DFT results

| Compound | Symmetry | Functional | Result |
|---|---|---|---|
| VCo2Ni | R-3m, no. 166 | DFT (r2SCAN) | share of the positive part of the expansion at 300 K that modes with a negative Grüneisen parameter cancel, by r2SCAN 0.00 %; mean linear thermal expansion at 300 K in the full quasi-harmonic approximation by r2SCAN 11.5 10⁻⁶/K; thermal stress on silicon for each kelvin (from the expansion by r2SCAN) 3.30 MPa/K |
| Sr2TmTaO6 | P2_1/c, no. 14 | DFT (r2SCAN) | lattice thermal conductivity in its best direction at 300 K by the Boltzmann equation in r2SCAN 3.56 W/(m K) |